Computed values

Q: What does rev-vdW-DF2//r2SCAN+rVV10 give for AlMe3 adsorbed on bare wurtzite ZnO(10-10) (undissociated, 0.75 molecules/nm²) (remark: not checked against measurements; at best metastable, as a reacted form is lower in r2SCAN+rVV10)?
A: The adsorption energy with respect to half a free trimethylaluminium dimer is -1.71 eV.

Task: estimate the rev-vdW-DF2//r2SCAN+rVV10 result for AlMe3 adsorbed on fluorinated MgO(111), with 13.1 bridging F per nm² (undissociated, 1.09 molecules/nm²) (remark: not checked against measurements).
Answer: adsorption energy with respect to half a free trimethylaluminium dimer 0.09 eV

Q: What does ωB97M-V//r2SCAN+rVV10 give for DMAC (AlMe2Cl) on bare GaP(110) (undissociated, 0.80 molecules/nm²) (remark: the same calculation in r2SCAN+rVV10 missed its lab check)?
A: The E_ads (vs. ½ [AlMe2Cl]2) is -1.12 eV.

Q: What does RPBE on rescaled rev-vdW-DF2 geometries give for atomic B on the stepped Mo(321) surface (1.8 B atoms/nm², most stable site) (remark: the same calculation in rev-vdW-DF2 missed its lab check on pure metals)?
A: The energy of adsorption per boron atom from BH3 gas with 3/2 H2 gas given off (negative for an exothermic process) is -1.01 eV.

Q: What does ωB97M-V//r2SCAN+rVV10 give for the reaction InCH3(g) → InCH3* (adsorption of a growth species) on H-covered GaN(0001)-2×2 with N adatoms (1.05 nm² cell) (remark: not checked against measurements; a bond of the slab itself opens)?
A: The adsorption energy (negative values indicate binding) is -1.97 eV.

Q: What does RPBE on rescaled rev-vdW-DF2 geometries give for H_ad on PtSi(011) (Si termination) (axes b < a < c, 1.3 H atoms/nm², most stable site) (remark: the same calculation in rev-vdW-DF2 missed its lab check on pure metals; run without spin, though it may be magnetic)?
A: The dissociative adsorption energy of gaseous H2 per H atom (negative for exothermic adsorption) is -0.57 eV.

Q: What does RPBE on rescaled rev-vdW-DF2 geometries give for the atomic C adsorbate on the Ru(10-10) slab (1.4 carbon atoms per square nanometre, energetically most favourable site) (remark: the same calculation in rev-vdW-DF2 missed its lab check on pure metals)?
A: The adsorption energy of carbon with respect to gaseous CH4 less 2 H2 (negative values are exothermic) is 1.78 eV.

Q: What does rev-vdW-DF2//r2SCAN+rVV10 give for AlMe3 adsorbed on α-quartz SiO2(0001) with 9.7 F per nm² (undissociated, 0.70 molecules/nm²) (remark: not checked against measurements; at best metastable, as a reacted form is lower in r2SCAN+rVV10)?
A: The adsorption energy with respect to half a free trimethylaluminium dimer is 0.08 eV.

Task: estimate the rev-vdW-DF2//r2SCAN+rVV10 result for AlMe3 adsorbed on β-Si3N4(0001) with 6.0 Cl and 6.0 NH per nm² (undissociated, 0.67 molecules/nm²) (remark: not checked against measurements; at best metastable, as a reacted form is lower in r2SCAN+rVV10).
Answer: adsorption energy with respect to half a free trimethylaluminium dimer 0.10 eV

Q: What does RPBE//r2SCAN+rVV10 give for the reaction GaCH3(g) → GaCH3* (adsorption of a growth species) on H-covered InP(001)-2×2 (one H on each dimer, 1.39 nm² cell) (remark: not checked against measurements)?
A: The adsorption energy (negative values indicate binding) is -0.16 eV.

Q: What does HSE06-D3(BJ) on r2SCAN+rVV10 geometries give for one O2 molecule on free-standing nanoporous graphene (one C6 ring removed, 6 pore-edge C atoms replaced by N) (remark: r2SCAN+rVV10 missed its lab check on the few such cases measured)?
A: The adsorption energy at the physisorption minimum (negative for binding) is -0.119 eV.

Task: estimate the r2SCAN+rVV10 result for AlMe3 adsorbed on AlN(0001), with NH2 on three in four of the top Al atoms and NH3 on the rest (coverage 1.00 per nm², intact) (remark: not checked against measurements; the slab has an unscreened polarization field).
Answer: adsorption energy with respect to half a free trimethylaluminium dimer -0.61 eV